Calculated properties

crystal	case	method	remark	result
Ru(Me-amd)(CO) adsorbed on Ru(10-11)	Me-amd: N,N'-dimethylacetamidinate	optB88-vdW//rev-vdW-DF2	the same calculation in rev-vdW-DF2 missed its lab check; close to its periodic image, so may depend on the cell's size	E_form (ref. Ru(s), CH₄(g), NH₃(g), H₂O(g), H₂(g)) 3.63 eV
(O₂)_i in a-InGaZnO₄ (270 K/ps quench)	at a site beside a void where it rests at charge 0 as a triplet O2 molecule, with O bonded to In at 2.60 Å, and O bonded to Zn at 2.37 Å, Fermi level at the conduction band minimum, against O2 gas	HSE06 (relaxed in HSE06)	a learned potential made the glass; not checked against measurements, and a related check on crystals missed; without dispersion; one site in one model	defect formation energy E^f[X^q] for q = 0 1.36 eV; defect formation energy E^f[X^q] for q = -1 0.33 eV; defect formation energy E^f[X^q] for q = -2 -0.28 eV
Rh(111) with adsorbed CH₂CHCH	-	RPBE//rev-vdW-DF2	the same calculation in rev-vdW-DF2 missed its lab check	ΔEf [CH₄(g)/H₂(g) reference] 3.50 eV
CH₂N/MoSi₂(110) (tetragonal phase, Mo/Si-terminated)	-	optB88-vdW//rev-vdW-DF2	the same calculation in rev-vdW-DF2 missed its lab check	formation energy referenced to gas-phase CH₄, NH₃ and H₂ 0.41 eV
CCCHCHCC adsorbed on Si/Ti-terminated C54-TiSi2(131) (axes a < b < c)	-	r2SCAN+rVV10//rev-vdW-DF2	the same calculation in rev-vdW-DF2 missed its lab check	ΔEf [CH₄(g)/H₂(g) reference] 8.06 eV
SiClCH₂CHCH₂* on the Ni-terminated δ-Ni₂Si(100) surface (axes b < a < c)	-	rev-vdW-DF2	this method missed its lab check	ΔEf [CH₄(g)/SiH₄(g)/HCl(g)/H₂(g) reference] 0.06 eV
Mo(CH3NCH2)(N(CH3)2)3 adsorbed on Mo(110) precovered with 9.1 C per nm²	A = 1.75 nm²	optB88-vdW//rev-vdW-DF2	the same calculation in rev-vdW-DF2 missed its lab check on clean surfaces; the surface itself rearranges; the layer has a lower arrangement that the search missed; may include a further rebuilding of the surface	E_form using solid Mo and CH₄, NH₃ and H₂ gases as references 4.70 eV; coverage-induced change in adsorption energy from the clean surface (positive if weaker) 0.25 eV
Cp adsorbed on Al/Rh-terminated RhAl(110)	-	r2SCAN+rVV10//rev-vdW-DF2	the same calculation in rev-vdW-DF2 missed its lab check	ΔEf [CH₄(g)/H₂(g) reference] 5.49 eV
near-interface O vacancy in Al₂O₃/Ge(001)	3.4 Å into the amorphous Al2O3 from interface 2, the lower (001) face of Ge against Al2O3, at a site bonded to 3 Al, Fermi level at the VBM of Ge, against O2 molecules	HSE	one site in one model; includes a wider rearrangement of the stack; not converged with the cell's size; not checked against measurements	E^f (q = +1) 5.58 eV
an interstitial N2 molecule in amorphous Ga-Zn oxide (Ga:Zn = 1:5)	at a site beside a void where it rests at charge 0 as an N2 molecule, with N bonded to Zn at 2.44 Å, and N bonded to no metal, Fermi level at the conduction band minimum, against N2 gas	HSE06 (relaxed in HSE06)	a learned potential made the glass; not checked against measurements; without dispersion; one site in one model	defect formation energy E^f[X^q] for q = 0 1.11 eV
IrCp(CO) adsorbed on Ir(211)	-	RPBE//rev-vdW-DF2	the same calculation in rev-vdW-DF2 missed its lab check	E_form using solid Ir and CH₄, H₂O and H₂ gases as references 6.56 eV
Al(CH3CH(CH2)CH3)Cp adsorbed on Al/Ir-terminated IrAl(110)	-	rev-vdW-DF2	this method missed its lab check	formation energy E_f with respect to solid aluminum and gaseous CH₄ and H₂ 5.12 eV
CH₃CC bound to the (001) face of β-Mo₂N terminated by both molybdenum and nitrogen	-	rev-vdW-DF2	this method missed its lab check	ΔEf [CH₄(g)/H₂(g) reference] 2.42 eV
Ni(cyclo[C(CHCH3)CHCHCHCH]) adsorbed on Al/Ni-terminated NiAl(110)	-	rev-vdW-DF2	this method missed its lab check	formation energy E_f with respect to solid nickel and gaseous CH₄ and H₂ 6.86 eV
Cl at an interstitial site in amorphous In-Ga-Zn oxide (In:Ga:Zn = 2:1:1 at. ratio)	at a site where it rests at charge -1 as a chloride ion, with Cl bonded to Zn at 2.53 Å, Ga at 2.58 Å, In at 2.68 Å, Fermi level at the conduction band minimum, against ½Cl2	r²SCAN	a learned potential made the glass; not checked against measurements; one site in one model	defect formation energy E^f[X^q] for q = -1 -0.53 eV
Co(0001) with adsorbed CH₃CH(CH)NC(CH₃)NCH(CH)CH₃	-	optB88-vdW//rev-vdW-DF2	the same calculation in rev-vdW-DF2 missed its lab check	formation energy referenced to gas-phase CH₄, NH₃ and H₂ 7.08 eV